## tetragonal Cs2CrH5 in P4/mmm
r2SCAN+SOC results
Cr orbital magnetic moment (spin quantization axis along c): -0.018 μ_B

## rhombohedral LiFe6Ge4 in R-3m
r2SCAN+SOC results
MAE density: 0.17 MJ/m³
magnetocrystalline anisotropy (MCA): 0.025 meV per magnetic atom

## tetragonal YCoRh2B in P4/mmm
r2SCAN+SOC results
Y orbital magnetic moment (spin quantization axis along c): -0.003 μ_B
orbital moment of Y for a-axis magnetisation: -0.001 μ_B

## α-SrAl2O4
r2SCAN results
RI for light linearly polarised in the direction θ = 20° (from z), φ = 180° (from x): 1.658
RI for light linearly polarised in the direction θ = 70° (from z), φ = 0° (from x): 1.669

## trigonal NaIrIO6 in P312
r2SCAN results
electric field gradient Vzz at Ir: -26.0 ×10²¹ V/m²
quadrupole asymmetry parameter for iridium: 0.31

## Ag6AuIn2 in C2/m
r2SCAN results
electric field gradient Vzz at Au: -7.99 ×10²¹ V/m²
quadrupole asymmetry parameter for gold: 0.19
Au quadrupolar coupling constant CQ (absolute value): 106 MHz
max. NQR freq. (Au): 53.2 MHz

## rhombohedral Sc3MgFe8 in R3m
r2SCAN+SOC results
MAE density: -0.067 MJ/m³
magnetocrystalline anisotropy (MCA): -0.0092 meV per magnetic atom

## tetragonal La5Au2Ga in I4/mcm
r2SCAN results
electric field gradient Vzz at Au: -10.5 ×10²¹ V/m²
quadrupole asymmetry parameter for gold: 0.93
Au quadrupolar coupling constant CQ (absolute value): 139 MHz
max. NQR freq. (Au): 78.8 MHz

## orthorhombic RbNd2CuS4 in Cmcm
r2SCAN results
polaron effective mass mp* (holes): 1.9 m_e

## triclinic Li8Ta2O9 in P-1, tungsten dopant on a tantalum site (W(Ta)), site 2i at 0.24 0.13 0.64, in the growth that favours it most
r2SCAN with HSE06 band edges results
charge-state +1 formation energy (EF at the VB maximum): -3.46 eV
charge-state 0 formation energy (EF at the VB maximum): 0.85 eV
charge-state -1 formation energy (EF at the VB maximum): 5.88 eV
charge-state -2 formation energy (EF at the VB maximum): 11.02 eV
charge-state -3 formation energy (EF at the VB maximum): 16.84 eV

## triclinic KCeHg2Br8 in P-1
r2SCAN+rVV10 results
Hg quadrupolar coupling constant CQ (absolute value): 353 MHz
max. NQR freq. (Hg): 179 MHz

## Al0.5625Ga0.4375As/In0.4375Al0.5Ga0.0625P on GaAs(110)
HSE06+SOC results
CBO (In0.4375Al0.5Ga0.0625P relative to Al0.5625Ga0.4375As): -0.156 eV

## tetragonal In8Ga in I4/mmm
r2SCAN results
E above hull: 47 meV/atom

## orthorhombic MnScInS3 in Cmcm
r2SCAN+SOC results
orbital contribution to the Mn magnetic moment with spins oriented along [0.10 1 0]: 0.008 μ_B
orbital contribution to the Mn magnetic moment with spins oriented along [1 −0.01 0]: 0.007 μ_B

## CdS in R3m
r2SCAN+rVV10 results
√⟨u_c²⟩ of Cd at 298 K: 0.145 Å
rms displacement of Cd perpendicular to c at 298 K: 0.136 Å
√⟨u_c²⟩ of S at 298 K: 0.129 Å
rms displacement of S perpendicular to c at 298 K: 0.123 Å

## BaWO4 in P21/c, Cl on O's site, site 4e at 0.14 0.75 0.71, in the growth that favours it most
r2SCAN with HSE06 band edges results
remark: further charges may be stable
defect formation energy at mid-gap: 0.35 eV